DFT results

Calculations on boron nitride (0001) [P63/mmc] on silver(111) [Fm-3m] with r2SCAN+rVV10 (remark: this method missed its lab check) yield a total (electronic + ionic) dielectric constant of the film's bulk phase along the interface normal of 3.34 and a bulk electronic dielectric constant of the film material normal to the interface of 2.77.
With r2SCAN+rVV10, we obtain for disilicon dinitride oxide (110) [Cmc21] on nickel monosilicide (001) [Pnma] (remark: this method missed its lab check) a total (electronic + ionic) dielectric constant of the film's bulk phase along the interface normal of 5.92 and a bulk electronic dielectric constant of the film material normal to the interface of 3.20.
Calculations on lanthanum oxychloride (001) [P4/nmm] on nickel(110) [Fm-3m] with r2SCAN+rVV10 (remark: this method missed its lab check) yield a total (electronic + ionic) dielectric constant of the film's bulk phase along the interface normal of 10.5 and a bulk electronic dielectric constant of the film material normal to the interface of 3.95.
Calculations on yttrium oxide (110) [Ia-3] on ruthenium aluminide (110) [Pm-3m] with r2SCAN+rVV10 (remark: this method missed its lab check) yield a total (electronic + ionic) dielectric constant of the film's bulk phase along the interface normal of 12.5 and a bulk electronic dielectric constant of the film material normal to the interface of 3.78.
Calculations on tantalum pentoxide (100) [C2/c] on palladium(111) [Fm-3m] with r2SCAN+rVV10 (remark: this method missed its lab check) yield a total (electronic + ionic) dielectric constant of the film's bulk phase along the interface normal of 28.0 and a bulk electronic dielectric constant of the film material normal to the interface of 5.12.
Calculations on yttrium scandate (110) [Pnma] on molybdenum dioxide (100) [P42/mnm] with r2SCAN+rVV10 (remark: this method missed its lab check) yield a total (electronic + ionic) dielectric constant of the film's bulk phase along the interface normal of 24.8 and a bulk electronic dielectric constant of the film material normal to the interface of 4.36.
Calculations on AlGaN2(010) [Pmc21] on zirconium nitride (100) [Fm-3m] with r2SCAN+rVV10 (remark: this method missed its lab check) yield a total (electronic + ionic) dielectric constant of the film's bulk phase along the interface normal of 8.62 and a bulk electronic dielectric constant of the film material normal to the interface of 4.74.
With r2SCAN+rVV10, we obtain for titanium dioxide (101) [P42/mnm] on iridium oxide (101) [P42/mnm] (remark: this method missed its lab check) a total (electronic + ionic) dielectric constant of the film's bulk phase along the interface normal of 476 and a bulk electronic dielectric constant of the film material normal to the interface of 7.46.
With r2SCAN+rVV10, we obtain for P4/nmm LaOF(100) on monolayer MoSe2 (remark: this method missed its lab check) a total (electronic + ionic) dielectric constant of the film's bulk phase along the interface normal of 14.9 and a bulk electronic dielectric constant of the film material normal to the interface of 3.55.
Calculations on hafnium oxide (010) [Pbca] on tantalum(100) [Im-3m] with r2SCAN+rVV10 (remark: this method missed its lab check) yield a total (electronic + ionic) dielectric constant of the film's bulk phase along the interface normal of 22.4 and a bulk electronic dielectric constant of the film material normal to the interface of 4.88.
With r2SCAN+rVV10, we obtain for hafnium oxide (010) [Pbca] on tantalum carbide (100) [Fm-3m] (remark: this method missed its lab check) a total (electronic + ionic) dielectric constant of the film's bulk phase along the interface normal of 22.4 and a bulk electronic dielectric constant of the film material normal to the interface of 4.88.
With r2SCAN+rVV10, we obtain for zirconia(110) [P21/c] on gold(100) [Fm-3m] (remark: this method missed its lab check) a total (electronic + ionic) dielectric constant of the film's bulk phase along the interface normal of 21.6 and a bulk electronic dielectric constant of the film material normal to the interface of 5.01.
With r2SCAN+rVV10, we obtain for calcium fluoride (110) [Fm-3m] on iridium(110) [Fm-3m] (remark: this method missed its lab check) a total (electronic + ionic) dielectric constant of the film's bulk phase along the interface normal of 7.05 and a bulk electronic dielectric constant of the film material normal to the interface of 2.20.
With r2SCAN+rVV10, we obtain for hafnium silicate (101) [I41/amd] on molybdenum(110) [Im-3m] (remark: this method missed its lab check) a total (electronic + ionic) dielectric constant of the film's bulk phase along the interface normal of 11.4 and a bulk electronic dielectric constant of the film material normal to the interface of 3.77.
With r2SCAN+rVV10, we obtain for bismuth oxychloride (001) [P4/nmm] on ruthenium dioxide (110) [P42/mnm] (remark: this method missed its lab check) a total (electronic + ionic) dielectric constant of the film's bulk phase along the interface normal of 11.8 and a bulk electronic dielectric constant of the film material normal to the interface of 4.77.
Calculations on lanthanum oxychloride (001) [P4/nmm] on iridium(100) [Fm-3m] with r2SCAN+rVV10 (remark: this method missed its lab check) yield a total (electronic + ionic) dielectric constant of the film's bulk phase along the interface normal of 10.5 and a bulk electronic dielectric constant of the film material normal to the interface of 3.95.
Calculations on yttrium oxyfluoride (0001) [R-3m] on monolayer tungsten disulfide with r2SCAN+rVV10 (remark: this method missed its lab check) yield a total (electronic + ionic) dielectric constant of the film's bulk phase along the interface normal of 11.3 and a bulk electronic dielectric constant of the film material normal to the interface of 3.11.
Calculations on hafnium oxide (110) [Fm-3m] on molybdenum(110) [Im-3m] with r2SCAN+rVV10 (remark: this method missed its lab check) yield a total (electronic + ionic) dielectric constant of the film's bulk phase along the interface normal of 31.9 and a bulk electronic dielectric constant of the film material normal to the interface of 4.93.
Calculations on aluminum fluoride (10-14) [R-3c] on titanium aluminide (101) [P4/mmm] with r2SCAN+rVV10 (remark: this method missed its lab check) yield a total (electronic + ionic) dielectric constant of the film's bulk phase along the interface normal of 4.94 and a bulk electronic dielectric constant of the film material normal to the interface of 1.98.
Calculations on lanthanum aluminate (110) [Pm-3m] (distorted by relaxation) on copper(111) [Fm-3m] with r2SCAN+rVV10 (remark: this method missed its lab check) yield a total (electronic + ionic) dielectric constant of the film's bulk phase along the interface normal of 29.5 and a bulk electronic dielectric constant of the film material normal to the interface of 4.48.
With r2SCAN+rVV10, we obtain for boron nitride (0001) [P63/mmc] on cobalt(0001) [P63/mmc] (remark: this method missed its lab check) a total (electronic + ionic) dielectric constant of the film's bulk phase along the interface normal of 3.34 and a bulk electronic dielectric constant of the film material normal to the interface of 2.77.
Calculations on yttrium fluoride (010) [Pnma] on molybdenum(110) [Im-3m] with r2SCAN+rVV10 (remark: this method missed its lab check) yield a total (electronic + ionic) dielectric constant of the film's bulk phase along the interface normal of 8.93 and a bulk electronic dielectric constant of the film material normal to the interface of 2.59.
Calculations on hafnium oxide (001) [Pbca] on nickel(100) [Fm-3m] with r2SCAN+rVV10 (remark: this method missed its lab check) yield a total (electronic + ionic) dielectric constant of the film's bulk phase along the interface normal of 18.9 and a bulk electronic dielectric constant of the film material normal to the interface of 4.77.
With r2SCAN+rVV10, we obtain for Fm-3m HfO2(110), distorted by relaxation, on Pm-3m FeCo(110) (remark: this method missed its lab check) a total (electronic + ionic) dielectric constant of the film's bulk phase along the interface normal of 31.9 and a bulk electronic dielectric constant of the film material normal to the interface of 4.93.